Q: What does r2SCAN meta-GGA give for pretulite (ScPO4) (uniaxial strain ∥ [100]: +2.4%)?
A: The directionally averaged hole effective mass (harmonic mean) is 2.522 m_0, the E_strained − E_unstrained is 4.214 meV atom⁻¹ and the axial stress under uniaxial loading (tensile positive) is 5.617 GPa.

Task: estimate the r2SCAN+D3(BJ) result for Ti2S2TeSe [Pmc2_1, #26].
Answer: formation energy from the elements -1.32 eV/atom

Task: estimate the HSE06 hybrid DFT result for Ni2RuTi2Si5 [I4mm, #107] (I4mm atomic arrangement with 69% mixed pairs).
Answer: density of states within about 0.4 eV of the Fermi energy 0.332 states/eV per atom

Q: What does DFT (PBEsol) give for Sn2Ga4Ca3 [C2/m, #12]?
A: The ρ_calc is 4.893 g/cm³, the avg. NN distance rNN is 2.740 Å, the a-axis length is 11.64 Å, the cell length b is 4.416 Å, the c is 8.640 Å and the angle β between the conventional lattice vectors a and c is 103.4 °.

Task: estimate the DFT-LDA result for TaF3Cl [Pm-3m, #221].
Answer: Poisson's ratio from the Hill-averaged bulk and shear moduli 0.365

Task: estimate the HSE06+D3 result for C6H17BiN2O5 [P-1, #2].
Answer: electron band mass 1.66 m_0

Task: estimate the r2SCAN meta-GGA result for Y3SnC [Pm-3m].
Answer: volume per atom 23.3 Å3/atom

Q: What does r2SCAN meta-GGA give for Pb4SSe3 [Cmmm, #65]?
A: The formation energy from the elements is -0.68 eV/atom.

Task: estimate the r2SCAN meta-GGA result for GaInLiNaS4 [C2, #5].
Answer: electron band mass 0.33 m_0

Q: What does PET-OMat-S (machine-learned potential) give for W2Mo5Co [Pmmm]?
A: The bulk modulus K is 240 GPa.

Q: What does DFT (PBEsol) give for InCa2 [Cmcm, #63] (under 4.5 GPa) (remark: doubtful: the cell's symmetry or starting geometry may have kept it from a lower structure)?
A: The density of states within about 0.2 eV of the Fermi energy is 0.784 states/eV per atom.

Q: What does MACE-MPA-0 (machine-learned potential) give for InIrSr [Pnma, #62]?
A: The Hill shear modulus is 23.98 GPa, the VRH Young's modulus is 63.97 GPa, the Poisson's ratio from the Hill-averaged bulk and shear moduli is 0.334, the longitudinal wave velocity of the polycrystalline aggregate is 3.286 km/s, the transverse elastic wave velocity in the polycrystal is 1.641 km/s and the elastic-constant Debye temperature TD is 188.6 K.

Task: estimate the DFT (PBEsol) result for Ti2BAs [Cmcm, #63].
Answer: lowest zone-center optical phonon frequency (negative if imaginary) 94.26 1/cm

Q: What does TASK give for Al4Ga2P3Sb3 [P-4m2, #115]?
A: The directionally averaged hole effective mass (harmonic mean) is 0.244 m_0.

Task: estimate the M06 result for ZrPtSSe3 [Cm].
Answer: calculated Eg (direct) 2.659 eV and median energy of optical excitations 5.004 eV

Task: estimate the r2SCAN meta-GGA result for Li3PSe4 [Pmn2_1, #31].
Answer: ρ_calc 3.291 g/cm³, avg. NN distance rNN 2.327 Å, a-axis length 8.185 Å, cell length b 6.921 Å, c 6.550 Å and average distance from the Li site to its 4 nearest neighbors 2.571 Å